{"compound": "Pt7Ge2Sb", "space_group": "I4/mmm", "method": "r²SCAN", "states at the Fermi level per eV per atom of its element (Pt 5d)": 0.24, "states at the Fermi level per eV per atom of its element (Ge 4s)": 0.060, "states at the Fermi level per eV per atom of its element (Ge 4p)": 0.17, "states at the Fermi level per eV per atom of its element (Sb 5s)": 0.085, "states at the Fermi level per eV per atom of its element (Sb 5p)": 0.22}
{"compound": "orthorhombic Ni₂CoS₄", "space_group": "Imma, #74", "method": "r²SCAN", "states at the Fermi level per eV per atom of its element (Ni 3d)": 0.53, "states at the Fermi level per eV per atom of its element (Co 3d)": 0.48, "states at the Fermi level per eV per atom of its element (S 3p)": 0.34}
{"compound": "orthorhombic TmNiGe₂", "space_group": "Cmcm, #63", "method": "r²SCAN", "states at the Fermi level per eV per atom of its element (Tm 5d)": 0.41, "states at the Fermi level per eV per atom of its element (Ni 3d)": 0.42, "states at the Fermi level per eV per atom of its element (Ge 4s)": 0.055, "states at the Fermi level per eV per atom of its element (Ge 4p)": 0.21}
{"compound": "La2YRhPd2Sn3", "space_group": "Amm2", "method": "r²SCAN", "states at the Fermi level per eV per atom of its element (Sn 5p)": 0.31}
{"compound": "Ba4MgIn2", "space_group": "R-3m", "method": "r²SCAN", "states at the Fermi level per eV per atom of its element (Ba 5d)": 0.71, "states at the Fermi level per eV per atom of its element (In 5s)": 0.022, "states at the Fermi level per eV per atom of its element (In 5p)": 1.71}
{"compound": "L21 Au₂HfIn", "method": "r²SCAN", "states at the Fermi level per eV per atom of its element (Au 5d)": 0.058, "states at the Fermi level per eV per atom of its element (Hf 5d)": 0.53, "states at the Fermi level per eV per atom of its element (In 5s)": 0.020, "states at the Fermi level per eV per atom of its element (In 5p)": 0.20}
{"compound": "orthorhombic Au₄Al", "space_group": "Cmmm, #65", "method": "r²SCAN", "states at the Fermi level per eV per atom of its element (Au 5d)": 0.075, "states at the Fermi level per eV per atom of its element (Al 3p)": 0.38}
{"compound": "orthorhombic MgMn₃Pd₄", "space_group": "Fmmm, #69", "method": "r²SCAN", "states at the Fermi level per eV per atom of its element (Mn 3d)": 0.10, "states at the Fermi level per eV per atom of its element (Pd 4d)": 0.048}